Within DFT-LDA, AgCuIn$_{2}$ [P3m1] (remark: doubtful: it includes the strain energy of another functional's geometry) is found to have a formation energy per atom of 0.15 eV/atom.
Mg$_{10}$SSe$_{8}$Te [Cm] was studied in DFT (PBEsol), where its formation energy per atom equals -1.19 eV/atom.
GaB$_{5}$N$_{5}$P [P3m1] was studied in DFT-LDA (remark: doubtful: it includes the strain energy of another functional's geometry), where its formation energy per atom equals -0.57 eV/atom.
Cd$_{3}$CS [Pmmm] was studied in MACE-MPA-0 (machine-learned potential) (remark: doubtful: it relaxed to a cell whose proportions differ from the given one's by over 8%), where its formation energy per atom equals 0.51 eV/atom.